First-principles data

tantalum tin selenide (TaSnSe4) [C2/m, no. 12] | HSE06+D3(BJ) | N(E) within ~0.2 eV of EF: 0.341 states/eV per atom